Calculated properties

| formula | space group | case | method | remark | magnetization M [Bohr magnetons per atom] |
|---|---|---|---|---|---|
| TiCoAl₂ | R-3m, No. 166 | - | r2SCAN+rVV10 | - | 0.48 |
| NdRh₂B₂C | I4/mmm, No. 139 | - | PBEsol+U | - | 0.54 |
| TiPdIn | P-62m | - | r2SCAN | doubtful | 0.23 |
| MnCo₅Ga₄(110) surface | P4/mmm, No. 123 | slab thickness = 4.0 Å | r2SCAN | - | 1.15 |
| BaRuIrAs₂ | - | (100) surface slab, t ≈ 8 Å, outermost Ru atoms replaced with Co | PBEsol | - | 0.07 |
| K₃MoSe₄ | I-43m, No. 217 | - | TM | - | 0.12 |
| BaSr₂Fe₂O₆(101) surface | I4/mmm, No. 139 | slab thickness = 11.3 Å | HISS | not the ground state | 0.91 |
| Ba3FeTa2O9 | P-3m1 | - | PBEsol | - | 0.27 |
| FeCo5Ni2 | I4/mmm | (100) surface, 3.5 Å film | r2SCAN | - | 1.82 |
| VMn₂Co | Fm-3m, No. 225 | - | r2SCAN | doubtful | 1.21 |
| MgLa₂VO₆ | R-3, No. 148 | - | r2SCAN | - | 0.10 |
| ScCo₂ | P6₃/mmc, No. 194 | - | HSE03 | - | 0.94 |
| PtNi₄(110) surface | I4/m, No. 87 | slab thickness = 8.0 Å | r2SCAN | - | 0.75 |
| Li₃CeAs₂ | P-3m1, No. 164 | - | PBEsol | - | 0.15 |
| Gd₂O₃ | - | (0001) surface slab, t ≈ 12 Å, outermost O atoms replaced with Se | HSEsol | - | 2.80 |
| CsKNiCl5 | Imm2 | - | HSE06 | - | 0.12 |
| MnAgAl₂(110) surface | P4/mmm, No. 123 | slab thickness = 3.9 Å | HSE06 | - | 0.96 |
| CoO2 | R-3m | sheet, 2 layers | r2SCAN | - | 0.33 |
| MgFe₄Rh₅(110) surface | P4/mmm, No. 123 | slab thickness = 4.2 Å | HSE03 | - | 1.85 |
| MnAl₅(10-10) surface | P6₃22, No. 182 | slab thickness = 4.1 Å | r2SCAN | - | 0.49 |
| Zr4Ir4FeCoNi2Al4 | I-42m | - | r2SCAN | - | 0.14 |
| Rb₂VCl₃F | Immm, No. 71 | - | PBEsol | not the ground state | 0.43 |
| USb(001) surface | Fm-3m, No. 225 | slab thickness = 15.2 Å | LDA | - | 1.29 |
| HfNbMn₂(110) surface | P4/mmm, No. 123 | slab thickness = 4.3 Å | MVS | - | 1.00 |